Computed values

C54 TiSi2(001) under a thin melt-quenched Al2O3 layer (layer of 51 atoms per nm², mean of 2 samples, 157 Å² surface cell, with a the shortest axis and c the longest) was studied in LAK + Boltzmann transport (remark: the same calculation in r2SCAN missed its lab check on pure metals; a learned potential made the layer; the bare face reconstructs in this cell), where its fraction of drift momentum lost in surface scattering, 1 - p (0 if specular) equals 0.552, its current-direction-averaged slope of film resistivity versus inverse thickness per surface, thick-film limit equals 9.03 μΩ cm nm, its one surface's contribution to (ρ − ρ_0)d in a thick film with current along [100] equals 9.10 μΩ cm nm and its one surface's contribution to (ρ − ρ_0)d in a thick film with current along [010] equals 8.97 μΩ cm nm.

gaseous Mg(SMe)2 (name: bis(methanethiolato)magnesium) was studied in ωB97M-V//ωB97X-D3(BJ), where its S 3p AO contribution to the ionized MO (vertical ionization) equals 92 %, its H 1s AO contribution to the ionized MO (vertical ionization) equals 5 % and its rms radius of the hole orbital for vertical ionization equals 1.4 angstrom.

gaseous NH3 (10 Pa in 100 Pa of N2) was studied in unimolecular rate theory on CCSD(T)//PBE0-D3(BJ) (remark: the same calculation in ωB97M-V missed its lab check on main-group rates), where its common logarithm of the upper bound to the total one-step unimolecular thermal decomposition rate in s⁻¹ at 100 °C equals -51.0, its common logarithm of the upper bound to the total one-step unimolecular thermal decomposition rate in s⁻¹ at 200 °C equals -37.9, its common logarithm of the upper bound to the total one-step unimolecular thermal decomposition rate in s⁻¹ at 300 °C equals -29.4 and its common logarithm of the upper bound to the total one-step unimolecular thermal decomposition rate in s⁻¹ at 400 °C equals -23.5.

Within rev-vdW-DF2, the band of the bend of OH bonded to Si (mixed with the Si-O stretch of OH bonded to Si; one mode per cell) at the reacting site before the step O-H* + SiMe3(NMe2) → O-SiMe3* + HNMe2 on dehydrated amorphous SiO2 with strained, exposed Si and a free OH density of 1.4 nm⁻² (1.5 nm² cell) (remark: such values missed their lab check in r2SCAN+rVV10; one small patch, and a learned potential made the glass) is found to have a harmonic vibrational wavenumber ν̃ of 835 1/cm.

Within HSE06-D3(BJ)//r2SCAN+rVV10, RuO4 adsorbed on a full inhibitor layer of benzenethiol (bound by PhSH + NH2* → C6H5S* + NH3; 3.4 per nm²), less one molecule per cell, on amorphous Si3N4, surface groups: 4.3 NH2/nm² + 4.3 NH/nm² (1.16 nm² cell) (remark: not checked against measurements; one patch of a glass that a learned potential made; the slab has a lower form) is found to have an E_ads of the molecule (negative = bound) of -0.55 eV.

Within LDA, an α-In2Se3-type In2S3 monolayer (at +2% biaxial strain, in a form that is polar, but stacked as AbBaC, on the polar form's lattice) (remark: not checked against measurements) is found to have a relative energy with respect to the polar structure of 5.42 meV per 5-atom cell.

Tl on a lattice site in Si (in its lowest form at each charge) was studied in DD-r2SCAN, where its diagonal component of the isotropic elastic dipole tensor, P_11 = P_22 = P_33 (charge state -1, E_F at VBM, positive for lattice expansion) equals 7.4 eV.

Within r²SCAN, Co substituting for Sc at the Σ3 (112)[1-10] symmetric tilt grain boundary in L12 Al3Sc (substituting for Sc 3.5 Å from the boundary plane, one solute atom per 1.64 nm²) (remark: not checked against measurements) is found to have a segregation energy E_seg (zero: solute substituting in bulk Al3Sc, negative: bound) of -0.32 eV.